{"formula": "TiIn6Cu7O14", "sg": "R-3, No. 148", "xc": "DFT-r2SCAN", "average volume per atom [Å³ per atom]": 13.5}
{"formula": "LaNiInRuO6", "sg": "P2/c", "xc": "r2SCAN+U", "average volume per atom [Å³ per atom]": 12.0}
{"formula": "Mg4Y2C3Se", "sg": "P-1, No. 2", "xc": "DFT-r2SCAN", "average volume per atom [Å³ per atom]": 18.9}
{"formula": "RuSr3Sb3", "sg": "P1, No. 1", "xc": "r2SCAN+rVV10", "average volume per atom [Å³ per atom]": 31.2}
{"formula": "VPo2", "sg": "C2/m", "xc": "r2SCAN+rVV10", "average volume per atom [Å³ per atom]": 28.4}
{"formula": "Ga4CoLi11", "sg": "P-43m, No. 215", "xc": "DFT-r2SCAN", "average volume per atom [Å³ per atom]": 15.2}
{"formula": "NdHfAl2", "sg": "P-3m1", "xc": "DFT-r2SCAN", "average volume per atom [Å³ per atom]": 22.2}
{"formula": "Al3IrMo", "sg": "R-3m, No. 166", "xc": "DFT-r2SCAN", "average volume per atom [Å³ per atom]": 15.4}